First-principles data

crystal & space group & system & functional & result & expt. \\
\hline
Li$_{2}$CaSiO$_{4}$ & #26 & - & r²SCAN & theoretical density 2.89 g/cm³; energy relative to the most stable decomposition products 6 meV atom⁻¹; E$_{coh}$ per atom 5.56 eV per atom & - \\
Zr$_{2}$CCl$_{2}$ & #164 & - & r2SCAN+rVV10, from the optical spectrum & conduction-electron plasma energy 2.82 eV & - \\
Ca$_{4}$AsCl$_{5}$ & #65 & - & r²SCAN & volume 27.7 Å³ per atom & - \\
KSbO2 & C2/c & - & r²SCAN & theoretical density 4.25 g/cm³; energy relative to the most stable decomposition products -37 meV atom⁻¹; E$_{coh}$ per atom 3.92 eV per atom & - \\
NaSrHg$_{2}$ & #225 & - & r²SCAN & spectral width of the transparent region above the lowest plasmon frequency 0.00 eV; spectral width of the hyperbolic region 0.00 eV; chroma C* 36; CIE 1976 lightness (L*) 91; CIELAB red–green component -5; CIELAB b* 35 & - \\
Sr2PdAg3 & Cm & - & r²SCAN & magnetization M 0.00 μB per atom & - \\
Co$_{2}$NiBeSi$_{4}$ & #166 & - & r²SCAN & volume 11.6 Å³ per atom & - \\
CsK$_{2}$CuSi$_{4}$ & #40 & - & GGA-PBEsol & volume 30.7 Å³ per atom & - \\
NdTbO$_{3}$ & #156 & - & r²SCAN & volume 14.6 Å³ per atom & - \\
BiTaO$_{4}$ & #52 & temperature: 300 & r²SCAN & κ$_{L}$ along the highest-κ direction at 300 K (r2SCAN, BTE) 4.16 W/m-K; κ$_{L}$ (avg., isotopically pure, 300 K, r2SCAN-BTE) 3.44 W/m-K; Γ$_{4ph}$/Γ$_{total}$ of heat-carrying phonons at 300 K (r2SCAN, BTE) 9 %; r2SCAN BTE mean free path Λ$_{50}$ at 50% thermal conductivity accumulation at 300 K 8.4 nm & - \\
cooperite (PtS) & - & - & HSE & computed energy band gap 1.65 eV & optical gap = 0.8 eV (tetragonal, B17, polycrystal) \\
NaVWO$_{6}$ & #2 & - & HSE & computed energy band gap 4.45 eV & - \\
BiGeTe$_{3}$ & #160 & spin-restricted & optB86b-vdW & theoretical density 7.18 g/cm³; electronic DOS g(E$_{F}$) 0.625 per eV per atom & - \\
Li$_{2}$AlSi & #216 & - & r²SCAN & volume 14.9 Å³ per atom & - \\
HgO$_{2}$ & #12 & - & rev-vdW-DF2 & computed energy band gap 0.15 eV & - \\
Li$_{2}$MgO$_{2}$ & #164 & - & HSE & computed energy band gap 6.88 eV & - \\
tetragonal beta-Bi$_{2}$O$_{3}$ & - & - & r²SCAN & total (electronic + ionic) dielectric constant 33.7 & Bi2O3 (P21/c): static permittivity = 18.2 (298 K, at 2 MHz) \\
CaMgGa3 & I-4m2 & - & GGA-PBEsol & e-ph-limited resistivity at 300 K, minimised over current direction 13.31 micro-ohm cm; ρ$_{max}$/ρ$_{min}$ over crystal directions 1.80; ρ(300 K) for 8 nm × 8 nm wire 30.0 micro-ohm cm & - \\
Li$_{3}$Pd$_{4}$Pb & #65 & - & r²SCAN & theoretical density 9.09 g/cm³; energy relative to the most stable decomposition products -8 meV atom⁻¹; E$_{coh}$ per atom 3.43 eV per atom; electronic DOS g(E$_{F}$) 0.22 per eV per atom & - \\
BaAg2Tl & Pmma & - & linear response in PBEsol & dimensionless e-ph coupling constant 0.53 & - \\
SrAl$_{2}$Te$_{4}$ & #97 & carriers: electrons & derived from a calculation of masses (PBEsol's bands fitted to HSE06's, without spin-orbit coupling) & limited electron density-of-states effective mass (HSE06) 0.29 mₑ & - \\
Sr3PbS4 & Pmmm & - & HSE & volume 27.2 Å³ per atom & - \\
La3Th & Pm-3m & - & r2SCAN+rVV10 & enthalpy of formation 0.05 eV per atom & - \\
Ba2LaAlO5 & Fmmm & - & r²SCAN & enthalpy of formation -3.25 eV per atom & - \\
Ni$_{4}$BeB$_{4}$ & #15 & - & r²SCAN & enthalpy of formation -0.22 eV per atom & - \\
KNa$_{4}$(CN$_{2}$)$_{2}$(N$_{3}$) & #12 & - & r²SCAN & enthalpy of formation -0.47 eV per atom & - \\
Rb2TlLuF6 & Fm-3m & - & r²SCAN & enthalpy of formation -3.27 eV per atom & - \\
La2CBr & P-3m1 & - & r²SCAN & magnetization M 0.16 μB per atom & - \\
Ta$_{3}$W$_{2}$Rh$_{3}$Si$_{4}$ & #6 & - & r²SCAN & volume 14.6 Å³ per atom & - \\
NaHfZrN$_{3}$ & #12 & - & HSE & computed direct gap E$_{g}$^dir 1.86 eV & - \\
NiTiS2 & P-4m2 & - & r²SCAN & computed energy band gap 0.30 eV & - \\
NaMgP & P63mc & - & a learned potential, on a structure that the potential relaxed and DFT didn't & MLIP-relaxed volume (no DFT relaxation) 19.31 Å³ per atom; MLFF formation energy E$_{form}$ of the MLFF-optimised structure without DFT re-optimisation -0.646 eV per atom; ΔE$_{MLIP}$ vs. competing phases (MLIP-relaxed, not DFT-relaxed) 102 meV atom⁻¹ & - \\